DFT results

| compound | space group | case | method | remark | result |
|---|---|---|---|---|---|
| rhombohedral ZrNbCSi | R3m, No. 160 | - | DFT (PBEsol) | - | density of states within about 0.2 eV of the Fermi level 0.674 states/eV per atom; mean Fermi velocity 3.602 10⁵ m/s |
| Nb2SiC | P4/mmm | +2% biaxial strain in the (001) plane, other dimensions held | r2SCAN meta-GGA | - | density of states within about 0.2 eV of the Fermi level 0.526 states/eV per atom; mean Fermi velocity 5.832 10⁵ m/s |
| WC | P63mc | - | DFT (PBEsol) | - | density of states within about 0.2 eV of the Fermi level 0.414 states/eV per atom |
| trigonal Ge<sub>2</sub>AsScO<sub>5</sub> | P3m1, No. 156 | on the lattice of Ge2SbScO5 | DFT-LDA | - | density of states within about 0.2 eV of the Fermi level 0.292 states/eV per atom |
| Ru3Co2NiCu2 | C222 | - | SCAN | - | density of states within about 0.2 eV of the Fermi level 0.867 states/eV per atom; spin polarisation near the Fermi level -13.45 %; largest spin moment on one atom 1.851 μB |
| WSiC2 | P63mc | -1% biaxial strain in the (0001) plane | r2SCAN meta-GGA | - | density of states within about 0.2 eV of the Fermi level 0.354 states/eV per atom |
| tetragonal EuBi<sub>2</sub>O<sub>4</sub>Cl | P4/mmm, No. 123 | on the lattice of EuBi2O4Br | DFT (PBE) | - | density of states within about 0.2 eV of the Fermi level 0.542 states/eV per atom; spin polarisation near the Fermi level 100 %; largest spin moment on one atom 6.014 μB |
| trigonal Ga<sub>3</sub>AlN<sub>3</sub>Sb | P3m1, No. 156 | - | DFT (PBEsol) | - | density of states within about 0.2 eV of the Fermi level 0.155 states/eV per atom |
| monoclinic TiSiP<sub>2</sub>I<sub>2</sub> | Pm, No. 6 | at 0.5 GPa | rev-vdW-DF2 | - | density of states within about 0.2 eV of the Fermi level 0.320 states/eV per atom |
| cubic ZrRu | Pm-3m, No. 221 | on the lattice of TiRu | r2SCAN meta-GGA | - | density of states within about 0.2 eV of the Fermi level 0.270 states/eV per atom; mean Fermi velocity 8.471 10⁵ m/s |
| monoclinic ZrTiNb<sub>2</sub>N<sub>4</sub> | C2/m, No. 12 | +2% uniaxial strain along [100] | AM05 | - | density of states within about 0.2 eV of the Fermi level 0.360 states/eV per atom |
| Co2ZrSnH6 | Amm2 | -0.8% biaxial strain in the (001) plane | DFT (PBEsol) | - | density of states within about 0.2 eV of the Fermi level 0.493 states/eV per atom; spin polarisation near the Fermi level -9.27 %; largest spin moment on one atom 0.348 μB; energy relative to the unstrained cell 0.940 meV/atom; mean in-plane stress, positive in tension -1.957 GPa |
| rhombohedral Ag<sub>2</sub>Cu<sub>3</sub> | R-3m, No. 166 | +3.38% shear strain between [1-100] and [0001] | DFT (PBEsol) | - | density of states within about 0.2 eV of the Fermi level 0.284 states/eV per atom; energy relative to the unstrained cell 1.773 meV/atom; shear stress 1.134 GPa |
| rhombohedral InScO<sub>3</sub> | R3m, No. 160 | - | DFT (PBE) | doubtful | density of states within about 0.2 eV of the Fermi level 0.073 states/eV per atom |
| Pb2NbSnO6 | P4/mmm | at 2.5 GPa | DFT (PBE) | - | density of states within about 0.2 eV of the Fermi level 0.340 states/eV per atom |
| Hf2ZrC2N | P3m1 | +2.4% biaxial strain in the (0001) plane | DFT-LDA | - | density of states within about 0.2 eV of the Fermi level 0.181 states/eV per atom |